Simulation summary

With transition-state theory on rev-vdW-DF2//r2SCAN+rVV10, we obtain for the reaction O-H* + ZrCl4 → O-ZrCl3* + HCl at a full inhibitor layer of butanethiol (bound by BuSH + OH* → C4H9S* + H2O; 3.3 per nm²), less one molecule per cell, on amorphous HfO2 with 6.7 OH per nm² (1.19 nm² cell, gas at 10 Pa) (remark: not checked against measurements; an unconfirmed saddle; one patch of a glass that a learned potential made; the separated products may be too high; with estimated vibrations) a log10 of the site-normalised net rate (s⁻¹) at 150 °C, parallel reactions not considered of 2.3, a log10 of the site-normalised net rate (s⁻¹) at 250 °C, parallel reactions not considered of 3.6 and a log10 of the site-normalised net rate (s⁻¹) at 350 °C, parallel reactions not considered of 2.9. Calculations on the reaction [C5H7O2]* + WF6 → F* + [C5H7O2]WF5* at a full inhibitor layer of acetylacetone (enol) (bound by Hacac → C5H7O2* + ½ H2; 2.7 per nm²) on pristine W(110) (1.48 nm² supercell, gas pressure 10 Pa) with transition-state theory on optB88-vdW//r2SCAN+rVV10 (remark: not checked against measurements; the adsorbed precursor is ionized, so this holds only at about one per cell; the product can fall back, so it assumes a further step that takes 1 s; with estimated vibrations) yield a log10 of the site-normalised net rate (s⁻¹) at 250 °C, parallel reactions not considered of -11.7, a log10 of the site-normalised net rate (s⁻¹) at 400 °C, parallel reactions not considered of -12.0 and a log10 of the site-normalised net rate (s⁻¹) at 550 °C, parallel reactions not considered of -12.1.